compound & symmetry & system & functional & remark & top optical phonon [cm⁻¹] & experimental value \\
\hline
PdGeTe & F$\bar{4}$3m, cubic & - & HSE06 & without LO-TO splitting & 130 & - \\
PtCoO$_2$ delafossite & - & biaxial ε$_∥$ = -1.5%, (10$\bar{1}$0) plane & PBEsol & without LO-TO splitting & 750 & unstrained PtCoO2 (delafossite, R-3m): highest zone-centre phonon 728 cm⁻¹ (A1g, highest of Raman-active modes only, Raman scattering) \\
SrGaN & P4/nmm, tetragonal & - & MACE-MPA-0 (machine-learned potential) & without LO-TO splitting & 617 & - \\
Ag$_2$ZnGa & Cmmm, orthorhombic & - & MACE-MPA-0 (machine-learned potential) & without LO-TO splitting & 159 & - \\
VMnAl & I4mm, tetragonal & - & MACE-MPA-0 (machine-learned potential) & without LO-TO splitting & 343 & - \\
Cs$_4$H$_4$TeS$_3$ & Cm, monoclinic & - & r²SCAN & without LO-TO splitting & 4271 & - \\
Ba$_2$SbBr & P4/mmm, tetragonal & - & SOGGA & without LO-TO splitting & 115 & - \\
Y$_6$C$_3$Se$_2$S & C2/m, monoclinic & under an applied pressure of 3 GPa & MACE-MPA-0 (machine-learned potential) & without LO-TO splitting & 429 & - \\